Calculated properties

formula  case  theory  remark  result
methyl-functionalized amorphous SiO₂ (model of SiOCH) with 2.8 Si-CH₃/nm² and 1.4 OH/nm²  reaction C-H* + RuO4 → C-(RuO4·H)* at a full inhibitor layer of bis(dimethylamino)dimethylsilane (bound by SiMe2(NMe2)2 + H* → SiC4H12N* + C2H7N; 0.7 per nm²), 1.45 nm² cell, gas at 10 Pa  transition-state theory on optB88-vdW//r2SCAN+rVV10  not checked against measurements; one patch of a glass that a learned potential made; the slab may have a lower form; with estimated vibrations  common logarithm of the net per-site reaction rate in s⁻¹ at 150 °C, competition from other reactions ignored -8.8; common logarithm of the net per-site reaction rate in s⁻¹ at 250 °C, competition from other reactions ignored -7.2; common logarithm of the net per-site reaction rate in s⁻¹ at 350 °C, competition from other reactions ignored -7.5
amorphous Si3N4 with 4.3 NH2 and 4.3 NH per nm², carrying the product of Ru(tmm)(CO)3 → Ru(tmm)(CO)2* + CO  reaction Ru(tmm)(CO)2* + H2 → Ru(tmm)(CO)(H2)* + CO, 1.16 nm² cell, gas at 10 Pa  transition-state theory on ωB97M-V//r2SCAN+rVV10  not checked against measurements; a lower path may exist; its edge-sharing tetrahedra may be unusually reactive; one patch of a glass that a learned potential made; the slab has a lower form; with estimated vibrations  common logarithm of the net per-site reaction rate in s⁻¹ at 150 °C, competition from other reactions ignored -20.1; common logarithm of the net per-site reaction rate in s⁻¹ at 250 °C, competition from other reactions ignored -15.5; common logarithm of the net per-site reaction rate in s⁻¹ at 350 °C, competition from other reactions ignored -12.4; common logarithm of the net per-site reaction rate in s⁻¹ at 450 °C, competition from other reactions ignored -10.1
amorphous HfO₂ with 6.7 OH/nm²  reaction HfCl4 → HfCl3* + Cl* at a full inhibitor layer of (dimethylamino)trimethylsilane (bound by SiMe3(NMe2) + H* → SiC3H9* + C2H7N; 2.5 per nm²), 1.19 nm² cell, gas at 10 Pa  transition-state theory on rev-vdW-DF2//r2SCAN+rVV10  not checked against measurements; a higher saddle may lie on the way; from a constrained structure, not a true saddle; one patch of a glass that a learned potential made; the product can fall back, so it assumes a further step that takes 1 s; with estimated vibrations  common logarithm of the net per-site reaction rate in s⁻¹ at 150 °C, competition from other reactions ignored -4.6; common logarithm of the net per-site reaction rate in s⁻¹ at 250 °C, competition from other reactions ignored -6.3; common logarithm of the net per-site reaction rate in s⁻¹ at 350 °C, competition from other reactions ignored -7.4
clean Ru(0001)  reaction Hf(NMe2)4 → Hf(NMe2)3* + NMe2* (Hf(NMe2)4 = tetrakis(dimethylamido)hafnium) at a full inhibitor layer of acetylacetone (enol) (bound by Hacac → C5H7O2* + ½ H2; 2.5 per nm²), less one molecule per cell,, 1.57 nm² cell, gas at 10 Pa  transition-state theory on r2SCAN+rVV10  not checked against measurements; from a constrained structure, not a true saddle; other bonds change too; the inhibitors move aside, over an unknown barrier; the product can fall back, so it assumes a further step that takes 1 s; with estimated vibrations  common logarithm of the net per-site reaction rate in s⁻¹ at 150 °C, competition from other reactions ignored -20.9; common logarithm of the net per-site reaction rate in s⁻¹ at 250 °C, competition from other reactions ignored -20.7; common logarithm of the net per-site reaction rate in s⁻¹ at 350 °C, competition from other reactions ignored -20.6